Computed values

## tetragonal CoV2O4 (I41/amd, tetragonal), double counting: fixed, kelvin: 600
PBEsol+DMFT at 600 K with a fixed double counting, paramagnetic results
paramagnet's largest lasting local moment along one axis by DMFT: 2.80 μB
largest instantaneous local moment along one axis by DMFT: 2.81 μB